Computed values

r2SCAN run on Ir6Sn5B2 (P-62m) finished: net spin moment = 0.00 μB/atom
r2SCAN run on La2TeS2 (Pnma) finished: volume = 28.0 Å³/atom